Calculated properties

Task: estimate the SCAN result for trigonal Al8 Bi3 P2 Sb3 (P3m1).
Answer: computed band gap 0.00 eV

Q: What does PBE give for GeSi4C4Sn (Imm2) (+2% biaxial strain in the (001) plane, other dimensions held)?
A: The computed band gap is 0.00 eV.